Calculated properties

Formula, System, Functional, Remark, Result
amorphous In-Zn oxide (In:Zn = 5:1), "O atom (neighbours In at 2.10 Å (which has 5 O), In at 2.12 Å (5 O), In at 2.33 Å (6 O), Zn at 2.46 Å (5 O)), defect-free, quenched sample 2, 1 eV broadening, energy scale calibrated to ZnO's measured peak", LAK with a full core hole on r2SCAN geometries, not checked against measurements; a learned potential made the glass, oxygen K-edge photoabsorption cross section at peak 1 of 3 1.30 Mb; oxygen K-edge photoabsorption cross section at peak 2 of 3 0.58 Mb; O K-edge absorption cross section at the 3rd of 3 peaks 0.40 Mb
amorphous In-Ga-Zn oxide (In:Ga:Zn = 1:4:1), "O atom (neighbours Ga at 1.84 Å (which has 4 O), Ga at 1.85 Å (4 O), Ga at 1.87 Å (4 O)), defect-free, quenched sample 3, 1 eV broadening, energy scale calibrated to ZnO's measured peak", r2SCAN with a full core hole, not checked against measurements; a learned potential made the glass, oxygen K-edge photoabsorption cross section at peak 1 of 2 1.31 Mb; oxygen K-edge photoabsorption cross section at peak 2 of 2 1.09 Mb
non-crystalline Ga-Zn oxide of metal composition Ga:Zn = 1:2, "O atom (of a hydroxyl; neighbours Zn at 1.96 Å (which has 4 O), Zn at 2.02 Å (4 O), Zn at 2.27 Å (4 O); H at 0.990 Å; 0.99 Å from the defect) at interstitial H (charge +1; as a hydroxyl; nearest metals Zn at 2.3 Å, Zn at 2.5 Å, Ga at 2.6 Å, Zn at 2.8 Å and Ga at 2.9 Å), spectrum broadened by 1 eV, photon energies calibrated using the experimental ZnO peak", LAK with a full core hole on r2SCAN geometries, not checked against measurements; a learned potential made the glass; includes a lasting rearrangement of the glass, oxygen K-edge photoabsorption cross section at peak 1 of 2 0.95 Mb; oxygen K-edge photoabsorption cross section at peak 2 of 2 1.52 Mb
"amorphous multicomponent oxide with In, Ga and Zn cations in a mole ratio of 1:1:2", "O atom (neighbours Ga at 1.82 Å (which has 4 O), Zn at 1.93 Å (4 O), Ga at 1.93 Å (4 O); 2.91 Å from the defect) at an O vacancy (charge 0; the missing O was bonded to 2 In and 1 Ga; nearest metals Ga at 1.5 Å, In at 1.7 Å, In at 2.2 Å, Ga at 3.3 Å and Ga at 3.5 Å), spectrum broadened by 1 eV, photon energies calibrated using the experimental ZnO peak", LAK with a full core hole on r2SCAN geometries, not checked against measurements; a learned potential made the glass, oxygen K-edge photoabsorption cross section at peak 1 of 2 0.98 Mb; oxygen K-edge photoabsorption cross section at peak 2 of 2 0.59 Mb
"amorphous multicomponent oxide with In, Ga and Zn cations in a mole ratio of 2:1:3", "O atom (neighbours Zn at 1.95 Å (which has 4 O), Zn at 1.98 Å (4 O), Zn at 1.98 Å (4 O), Zn at 2.04 Å (4 O)), defect-free quenched configuration #4, spectral broadening 1 eV, measured ZnO peak used as the energy calibration standard", LAK with a full core hole on r2SCAN geometries, not checked against measurements; a learned potential made the glass, oxygen K-edge photoabsorption cross section at peak 1 of 2 1.09 Mb; oxygen K-edge photoabsorption cross section at peak 2 of 2 0.40 Mb
"amorphous multicomponent oxide with In, Ga and Zn cations in a mole ratio of 1:3:2", "O atom (neighbours Ga at 1.83 Å (which has 4 O), Ga at 1.90 Å (4 O), In at 2.26 Å (6 O)), defect-free quenched configuration #7, spectral broadening 1 eV, measured ZnO peak used as the energy calibration standard", LAK with a full core hole on r2SCAN geometries, not checked against measurements; a learned potential made the glass, oxygen K-edge photoabsorption cross section at peak 1 of 2 1.20 Mb; oxygen K-edge photoabsorption cross section at peak 2 of 2 0.61 Mb
low-density amorphous InGaZnO₄ (5.53 g/cm³), "O atom (neighbours Ga at 1.84 Å (which has 4 O), Zn at 2.05 Å (4 O), Zn at 2.14 Å (4 O), Zn at 2.21 Å (5 O)), defect-free quenched configuration #5, spectral broadening 1 eV, measured ZnO peak used as the energy calibration standard", r2SCAN with a full core hole, not checked against measurements; a learned potential made the glass, X-ray absorption cross section at the single peak of the oxygen K edge 0.92 Mb
non-crystalline Ga-Zn oxide of metal composition Ga:Zn = 1:1, "O atom (neighbours Ga at 1.79 Å (which has 4 O), Zn at 1.96 Å (4 O), Zn at 1.99 Å (4 O)), defect-free quenched configuration #4, spectral broadening 1 eV, measured ZnO peak used as the energy calibration standard", r2SCAN with a full core hole, not checked against measurements; a learned potential made the glass, oxygen K-edge photoabsorption cross section at peak 1 of 4 1.02 Mb; oxygen K-edge photoabsorption cross section at peak 2 of 4 0.91 Mb; O K-edge absorption cross section at the 3rd of 4 peaks 0.41 Mb; absolute height of the 4th of 4 oxygen K-edge XAS peaks 0.40 Mb
non-crystalline In-Zn oxide of metal composition In:Zn = 1:3, "O atom (neighbours Zn at 1.98 Å (which has 4 O), Zn at 1.98 Å (4 O), In at 2.07 Å (5 O), Zn at 2.14 Å (5 O)), defect-free quenched configuration #4, spectral broadening 1 eV, measured ZnO peak used as the energy calibration standard", r2SCAN with a full core hole, not checked against measurements; a learned potential made the glass, oxygen K-edge photoabsorption cross section at peak 1 of 2 0.99 Mb; oxygen K-edge photoabsorption cross section at peak 2 of 2 0.85 Mb
non-crystalline In-Ga oxide of metal composition In:Ga = 1:5, "O atom (neighbours Ga at 1.85 Å (which has 4 O), Ga at 1.96 Å (5 O), In at 2.13 Å (5 O)), defect-free quenched configuration #2, spectral broadening 1 eV, measured ZnO peak used as the energy calibration standard", LAK with a full core hole on r2SCAN geometries, not checked against measurements; a learned potential made the glass, oxygen K-edge photoabsorption cross section at peak 1 of 3 1.37 Mb; oxygen K-edge photoabsorption cross section at peak 2 of 3 0.66 Mb; O K-edge absorption cross section at the 3rd of 3 peaks 0.70 Mb
"amorphous multicomponent oxide with In, Ga and Zn cations in a mole ratio of 5:1:6", "O atom (of a hydroxyl; neighbours Zn at 1.96 Å (which has 4 O), Zn at 1.99 Å (4 O), In at 2.18 Å (4 O); H at 1.008 Å; 1.01 Å from the defect) at interstitial H (charge +1; as a hydroxyl; nearest metals Zn at 2.4 Å, Zn at 2.4 Å, In at 2.6 Å, Ga at 2.7 Å and In at 2.9 Å), spectrum broadened by 1 eV, photon energies calibrated using the experimental ZnO peak", r2SCAN with half a core hole, not checked against measurements; a learned potential made the glass, oxygen K-edge photoabsorption cross section at peak 1 of 2 1.11 Mb; oxygen K-edge photoabsorption cross section at peak 2 of 2 1.41 Mb
non-crystalline In-Ga oxide of metal composition In:Ga = 2:1, "O atom (neighbours Ga at 1.91 Å (which has 4 O), Ga at 1.92 Å (4 O), In at 2.24 Å (6 O), In at 2.26 Å (6 O)), defect-free quenched configuration #1, spectral broadening 1 eV, measured ZnO peak used as the energy calibration standard", r2SCAN with a full core hole, not checked against measurements; a learned potential made the glass, oxygen K-edge photoabsorption cross section at peak 1 of 3 1.37 Mb; oxygen K-edge photoabsorption cross section at peak 2 of 3 0.93 Mb; O K-edge absorption cross section at the 3rd of 3 peaks 0.42 Mb
"amorphous multicomponent oxide with In, Ga and Zn cations in a mole ratio of 1:1:4", "O atom (of a hydroxyl; neighbours Zn at 2.03 Å (which has 4 O), Zn at 2.12 Å (5 O), In at 2.14 Å (5 O); H at 0.995 Å; 1.0 Å from the defect) at interstitial H (charge +1; as a hydroxyl; nearest metals Zn at 2.4 Å, Zn at 2.4 Å, Zn at 2.4 Å, Zn at 2.6 Å and In at 2.7 Å), spectrum broadened by 1 eV, photon energies calibrated using the experimental ZnO peak", LAK with a full core hole on r2SCAN geometries, not checked against measurements; a learned potential made the glass; includes a lasting rearrangement of the glass, oxygen K-edge photoabsorption cross section at peak 1 of 3 1.05 Mb; oxygen K-edge photoabsorption cross section at peak 2 of 3 1.16 Mb; O K-edge absorption cross section at the 3rd of 3 peaks 0.41 Mb
non-crystalline Ga-Zn oxide of metal composition Ga:Zn = 1:5, "O atom (neighbours Ga at 1.90 Å (which has 4 O), Zn at 2.00 Å (4 O), Zn at 2.03 Å (4 O), Zn at 2.12 Å (4 O)), defect-free quenched configuration #5, spectral broadening 1 eV, measured ZnO peak used as the energy calibration standard", r2SCAN with a full core hole, not checked against measurements; a learned potential made the glass, oxygen K-edge photoabsorption cross section at peak 1 of 2 1.42 Mb; oxygen K-edge photoabsorption cross section at peak 2 of 2 0.49 Mb
"amorphous multicomponent oxide with In, Ga and Zn cations in a mole ratio of 3:2:1", "O atom (neighbours Ga at 1.89 Å (which has 3 O), Zn at 1.93 Å (4 O), In at 2.11 Å (5 O); 3.18 Å from the defect) at an O vacancy (charge 0; the missing O was bonded to 2 In, 1 Ga and 1 Zn; nearest metals Zn at 1.7 Å, Ga at 1.7 Å, In at 2.6 Å, In at 3.0 Å and In at 3.7 Å), spectrum broadened by 1 eV, photon energies calibrated using the experimental ZnO peak", LAK with a full core hole on r2SCAN geometries, not checked against measurements; a learned potential made the glass, oxygen K-edge photoabsorption cross section at peak 1 of 5 0.70 Mb; oxygen K-edge photoabsorption cross section at peak 2 of 5 0.67 Mb; O K-edge absorption cross section at the 3rd of 5 peaks 0.68 Mb; absolute height of the 4th of 5 oxygen K-edge XAS peaks 0.69 Mb; absolute height of the 5th of 5 oxygen K-edge XAS peaks 0.43 Mb
"amorphous multicomponent oxide with In, Ga and Zn cations in a mole ratio of 3:1:2", "O atom (neighbours In at 2.09 Å (which has 6 O), Zn at 2.15 Å (5 O), In at 2.21 Å (6 O), In at 2.29 Å (6 O)), defect-free quenched configuration #7, spectral broadening 1 eV, measured ZnO peak used as the energy calibration standard", r2SCAN with half a core hole, not checked against measurements; a learned potential made the glass, oxygen K-edge photoabsorption cross section at peak 1 of 3 1.14 Mb; oxygen K-edge photoabsorption cross section at peak 2 of 3 0.96 Mb; O K-edge absorption cross section at the 3rd of 3 peaks 0.80 Mb
non-crystalline In-Zn oxide of metal composition In:Zn = 1:5, "O atom (neighbours Zn at 1.89 Å (which has 3 O), Zn at 1.98 Å (4 O), Zn at 2.13 Å (4 O), Zn at 2.15 Å (4 O); 1.61 Å from the defect) at an O vacancy (charge +2; the missing O was bonded to 4 Zn; nearest metals Zn at 1.9 Å, Zn at 1.9 Å, Zn at 2.1 Å, Zn at 2.3 Å and Zn at 3.4 Å), spectrum broadened by 1 eV, photon energies calibrated using the experimental ZnO peak", r2SCAN with a full core hole, not checked against measurements; a learned potential made the glass; includes a lasting rearrangement of the glass, oxygen K-edge photoabsorption cross section at peak 1 of 3 1.11 Mb; oxygen K-edge photoabsorption cross section at peak 2 of 3 0.48 Mb; O K-edge absorption cross section at the 3rd of 3 peaks 0.40 Mb
non-crystalline In-Zn oxide of metal composition In:Zn = 2:1, "O atom (neighbours In at 2.11 Å (which has 5 O), In at 2.16 Å (5 O), In at 2.19 Å (6 O), In at 2.31 Å (6 O); 2.42 Å from the defect) at an O vacancy (charge 0; the missing O was bonded to 4 In; nearest metals In at 2.0 Å, In at 2.0 Å, In at 2.5 Å, In at 2.6 Å and In at 3.3 Å), spectrum broadened by 1 eV, photon energies calibrated using the experimental ZnO peak", r2SCAN with a full core hole, not checked against measurements; a learned potential made the glass; it may ionize in a larger cell; includes a lasting rearrangement of the glass, oxygen K-edge photoabsorption cross section at peak 1 of 3 0.92 Mb; oxygen K-edge photoabsorption cross section at peak 2 of 3 0.68 Mb; O K-edge absorption cross section at the 3rd of 3 peaks 0.84 Mb
non-crystalline In-Ga oxide of metal composition In:Ga = 1:1, "O atom (neighbours Ga at 1.84 Å (which has 4 O), Ga at 1.84 Å (4 O), In at 2.16 Å (6 O); 3.86 Å from the defect) at an O vacancy (charge 0; the missing O was bonded to 1 In and 2 Ga; nearest metals Ga at 1.4 Å, In at 1.9 Å, Ga at 2.2 Å, In at 3.6 Å and Ga at 3.7 Å), spectrum broadened by 1 eV, photon energies calibrated using the experimental ZnO peak", r2SCAN with a full core hole, not checked against measurements; a learned potential made the glass, oxygen K-edge photoabsorption cross section at peak 1 of 4 1.13 Mb; oxygen K-edge photoabsorption cross section at peak 2 of 4 0.90 Mb; O K-edge absorption cross section at the 3rd of 4 peaks 0.71 Mb; absolute height of the 4th of 4 oxygen K-edge XAS peaks 0.51 Mb
amorphous In-Ga-Zn oxide (In:Ga:Zn = 4:2:3), "O atom (of a hydroxyl; neighbours In at 2.17 Å (which has 5 O), In at 2.32 Å (6 O), In at 2.34 Å (6 O); H at 0.974 Å; 0.97 Å from the defect) at interstitial H (charge +1; as a hydroxyl; nearest metals Zn at 2.4 Å, In at 2.4 Å, In at 2.7 Å, In at 2.8 Å and In at 3.0 Å), 1 eV broadening, energy scale calibrated to ZnO's measured peak", r2SCAN with a full core hole, not checked against measurements; a learned potential made the glass, oxygen K-edge photoabsorption cross section at peak 1 of 4 0.97 Mb; oxygen K-edge photoabsorption cross section at peak 2 of 4 1.28 Mb; O K-edge absorption cross section at the 3rd of 4 peaks 0.70 Mb; absolute height of the 4th of 4 oxygen K-edge XAS peaks 0.38 Mb
amorphous Ga2O3, "O atom (neighbours Ga at 1.85 Å (which has 4 O), Ga at 1.92 Å (5 O), Ga at 1.95 Å (5 O)), defect-free, quenched sample 8, 1 eV broadening, energy scale calibrated to ZnO's measured peak", r2SCAN with half a core hole, not checked against measurements; a learned potential made the glass, oxygen K-edge photoabsorption cross section at peak 1 of 3 1.36 Mb; oxygen K-edge photoabsorption cross section at peak 2 of 3 0.86 Mb; O K-edge absorption cross section at the 3rd of 3 peaks 0.80 Mb
"amorphous multicomponent oxide with In, Ga and Zn cations in a mole ratio of 2:3:1", "O atom (neighbours Ga at 1.83 Å (which has 5 O), In at 2.04 Å (5 O), In at 2.18 Å (6 O)), defect-free quenched configuration #5, spectral broadening 1 eV, measured ZnO peak used as the energy calibration standard", LAK with a full core hole on r2SCAN geometries, not checked against measurements; a learned potential made the glass, oxygen K-edge photoabsorption cross section at peak 1 of 4 0.76 Mb; oxygen K-edge photoabsorption cross section at peak 2 of 4 0.95 Mb; O K-edge absorption cross section at the 3rd of 4 peaks 0.64 Mb; absolute height of the 4th of 4 oxygen K-edge XAS peaks 0.42 Mb
amorphous In2O3, "O atom (of a hydroxyl; neighbours In at 2.11 Å (which has 6 O), In at 2.20 Å (6 O), In at 2.33 Å (6 O); H at 0.974 Å; 0.97 Å from the defect) at interstitial H (charge +1; as a hydroxyl; nearest metals In at 2.5 Å, In at 2.6 Å, In at 2.6 Å, In at 3.0 Å and In at 3.4 Å), 1 eV broadening, energy scale calibrated to ZnO's measured peak", r2SCAN with half a core hole, not checked against measurements; a learned potential made the glass, oxygen K-edge photoabsorption cross section at peak 1 of 2 1.60 Mb; oxygen K-edge photoabsorption cross section at peak 2 of 2 1.08 Mb
amorphous In-Ga-Zn oxide (In:Ga:Zn = 2:2:1), "mean spectrum of 8 random O atoms, defect-free, quenched sample 7, 1 eV broadening, energy scale calibrated to ZnO's measured peak", r2SCAN with a full core hole, not checked against measurements; a learned potential made the glass, oxygen K-edge photoabsorption cross section at peak 1 of 2 1.05 Mb; oxygen K-edge photoabsorption cross section at peak 2 of 2 0.81 Mb